Computed values

C6H8Cl4Hg2N2 (P-1) was studied in r2SCAN+D4, where its electron effective mass m* equals 1.93 m_0.
Within PET-MAD-S 1.6 (machine-learned potential), In4HgS3 (P2/c) (remark: without LO-TO splitting) is found to have a top zone-centre optical mode of 191 cm^-1.
AgCu₃Al₆ (P3m1) was studied in r2SCAN meta-GGA, where its calculated VBM–CBM gap equals 0.00 eV.
Within mBEEF, Ta2VW3 (P4/mmm) is found to have a density of states within about 0.2 eV of the Fermi energy of 0.762 states/eV per atom.
Within HSE06 hybrid DFT, tetragonal perovskite SrHfO₃ (ε_[110] = +1.5%, uniaxial) is found to have a mean ε_trans of -0.257 %.
Within DFT (PBEsol), Pt3Cu4 (R3m) (-1% biaxial strain in the (0001) plane) is found to have a density of states within about 0.2 eV of the Fermi energy of 0.472 states/eV per atom, a total energy per atom referenced to zero strain of 3.488 meV per atom and an average in-plane normal stress (+ tensile, − compressive) of -4.365 GPa.
Ru4Si3Ge (R3) was studied in r2SCANh, where its calculated VBM–CBM gap equals 0.62 eV.
Within DFT-LDA, Zr₂FeSi₂ (C2/m) (ε_[001] = -1.5%, uniaxial) is found to have a density of states within about 0.2 eV of the Fermi energy of 0.547 states/eV per atom.
Within MACE-MPA-0 (machine-learned potential), Mg₃Pb₃Se₂Te₄ (P3m1) is found to have a volume of 37.6 Å^3/atom.
Within optPBE-vdW, Zn₅SeTe₄ (I4̄) is found to have an absorption edge at α = 10 μm⁻¹ of 2.269 eV, a reflectance at 589 nm of 31.98 %, a refractive index at a wavelength of 589 nm of 3.570, an extinction coefficient k at 589 nm of 0.333, a refractive index at a wavelength of 193 nm of 1.364 and an extinction coefficient k at 193 nm of 2.331.
Within optB88-vdW, Ge₄SiC₅ (R3m) (at a pressure of 8 GPa) is found to have a density of states within about 0.2 eV of the Fermi energy of 0.188 states/eV per atom.
Within PET-OMAD-S+D3(BJ) (machine-learned potential), C₆H₈N₁₀O₁₀ (P1̄) ((001)-plane biaxial strain: +0.5%) is found to have a total energy per atom referenced to zero strain of 0.060 meV per atom and an average in-plane normal stress (+ tensile, − compressive) of 0.207 GPa.
Ta₃Nb₂MoC₆ (P3m1) was studied in r2SCAN meta-GGA, where its calculated density equals 11.22 g/cm^3, its mean NN distance equals 2.221 Å, its lattice parameter a equals 3.152 Å, its length of lattice vector c equals 15.43 Å and its average Mo-site bond length (6 nearest neighbors) equals 2.215 Å.
Pb2S3 (C2/c) was studied in M06-SX, where its calculated direct band gap equals 1.757 eV.
Cs₂CaZn₂S₄ (C2/m) (ε_[010] = -1%, uniaxial) was studied in HSE06 hybrid DFT, where its electron effective mass m* equals 0.29 m_0.
Ba₃SnTe₄ (Pmm2) was studied in DFT (PBEsol), where its lowest zone-centre optic mode frequency (negative when imaginary) equals 24.92 cm^-1.
Within DFT (PBEsol), cubic FeF₃ (Pm3̄m) (AFM ↑↑↓↓) is found to have a mean NN distance of 1.925 Å.
Within rSCAN, WMn2Ge (P4/mmm) is found to have a bulk elastic modulus of 270 GPa.
Within DFT-LDA, ScBiO₄ (Cmmm) (remark: without LO-TO splitting) is found to have a top zone-centre optical mode of 689 cm^-1.
Within DFT (PBEsol), Ir₃Rh₃Al₂ (Pmmm) is found to have a formation enthalpy of -0.39 eV per atom.
Within N12, PtPd₃Ge₂ (P6̄m2) is found to have a density of states within about 0.2 eV of the Fermi energy of 0.478 states/eV per atom.
Within HISS, Fe₃PdNi₁₂ (P4/mmm) (remark: doubtful: the cell isn't fully relaxed) is found to have a density of states within about 0.4 eV of the Fermi energy of 0.187 states/eV per atom, a spin polarization P close to the Fermi level of -5.63 % and a largest local spin magnetic moment μ_spin of 3.595 μ_B.
MgZn₂O₃ (P3m1) (ε_[112̄0] = +1.2%, uniaxial) was studied in rigid-ion Morse (force field), where its total energy per atom referenced to zero strain equals 0.480 meV per atom and its axial stress under uniaxial loading (tensile positive) equals 1.086 GPa.
β-GaS (P63/mmc) was studied in HSE06+D3, where its lattice parameter a equals 3.583 Å, its length of lattice vector c equals 15.78 Å, its calculated density equals 3.854 g/cm^3, its mean NN distance equals 2.327 Å, its shortest S–neighbor distance in the first coordination shell equals 2.327 Å and its maximum first-shell S–neighbour separation r_max equals 2.327 Å. In experiments on it, a = 3.57, c = 15.4 Å (hexagonal) and the density is 3.86 g/cm³ (298 K).